DFT results

| compound | system | functional | d_min(H-W) [Å] | Bader charge of the H solute [e] | segregation-induced normal expansion of the grain boundary, relative to the undecorated boundary [Å] |
|---|---|---|---|---|---|
| H solute at the Σ5 (310)[001] STGB in bcc W | solute in interstitial positions, 3.15 per nm² of boundary area | r²SCAN | 1.95 | -0.46 | 0.03 |